Formula  System  Theory  Remark  Result
non-crystalline HfO$_2$ with 6.7 surface OH groups per square nanometer  reaction [C6H5O3P]H* + Hf(NMe2)4 → [C6H5O3P]Hf(NMe2)3* + HNMe2 (Hf(NMe2)4 = tetrakis(dimethylamido)hafnium) at a full inhibitor layer of phenylphosphonic acid (bound by PhPO3H2 + OH* → PC6H5O3* + H* + H2O; 3.3 per nm²), less one molecule per cell,, A = 1.19 nm² per cell  rev-vdW-DF2//r²SCAN+rVV10  not checked against measurements; one patch of a glass that a learned potential made; the reference layer relaxed to a lower form  reaction energy (from the separated reactants to the adsorbed products) -1.65 eV; reaction energy (from the separated reactants to the separated products) -1.65 eV
O-terminated TiN(111) with 1 ML O on the sites of the next N layer and H on 1/3 of the O atoms  inhibitor layer of 3-hexyne (bound by hexyne + H* → C6H11*), A = 1.62 nm² per cell  rev-vdW-DF2//r²SCAN+rVV10  r2SCAN+rVV10 missed its lab check on layers' densities and losses  reaction energy per added molecule (from 0 to 0.6 per nm²) -1.33 eV